With r²SCAN, we obtain for ordered BaTe0.25Se0.75 in Im-3m (remark: doubtful: the cell and its end members may not have kept one structure) a BaTe–BaSe mixing energy (Pm-3m endmembers as reference) of 28.65 meV/atom. With WC, we obtain for ordered BaTe0.5Se0.5 in P4/mmm (remark: doubtful: it includes the strain energy of another functional's geometry) a BaTe–BaSe mixing energy (Pm-3m endmembers as reference) of 33.73 meV/atom.